Simulation summary

With TM, we obtain for Sc2AlN3 (I4/mmm) (biaxially strained by -1% in the (001) plane) a volume of 10.4 Å³ per atom.
With MS0, we obtain for HfTiSi2C4 (P3m1) a volume of 12.4 Å³ per atom.